Calculated properties

Ta$_2$PtBe$_2$ (space group P4/mbm), (201) face; r²SCAN; surface energy: 3.0 J/m²
LaSc$_2$Se$_4$ (space group Cmcm), (023) face; r²SCAN; surface energy: 0.6 J/m²
CdBi$_2$ (space group Pnnm), (010) face; r2SCAN+rVV10 (remark: perhaps lowered by a distortion); surface energy: 0.5 J/m²
V$_5$SiB$_2$ (space group I4/mcm), (112) face; r²SCAN; surface energy: 3.5 J/m²
LaHgGa (space group P-6m2), (10-12) surface; r²SCAN (remark: perhaps lowered by a distortion); surface energy: 0.9 J/m²
InAlTe$_3$ (space group Cc), (11$\bar{1}$) face; r²SCAN; surface energy: 0.4 J/m²
TaBe$_3$ (space group R$\bar{3}$m), (10$\bar{1}$1) face; r²SCAN; surface energy: 3.0 J/m²
SrMg$_8$Hg$_3$S$_{12}$ (space group P1), (11$\bar{1}$) face; r²SCAN; surface energy: 0.5 J/m²
CaMnFeGe$_2$ (space group P4/nmm), (102) face; r²SCAN; surface energy: 1.1 J/m²
Hf$_2$ZrN$_4$ (space group Pnma), (302) face; r²SCAN; surface energy: 1.9 J/m²
Fe2Co2Al (space group R-3m), (0001) surface; r²SCAN; surface energy: 2.7 J/m²
Nb$_2$PtTe$_6$ (space group P$\bar{3}$1m), (2$\bar{1}$$\bar{1}$2) face; r2SCAN+rVV10 (remark: perhaps lowered by a distortion); surface energy: 0.2 J/m²
YRh$_2$Ge$_2$ (space group I4/mmm), (001) face; r²SCAN; surface energy: 1.3 J/m²
Ba$_2$InNbO$_6$ (space group Fm$\bar{3}$m), (100) face; r²SCAN; surface energy: 1.1 J/m²
Pd$_4$GeSb (space group Pnma), (110) face; RPBE; surface energy: 0.7 J/m²
Sr$_3$Bi$_2$O (space group Cmcm), (110) face; r²SCAN; surface energy: 0.5 J/m²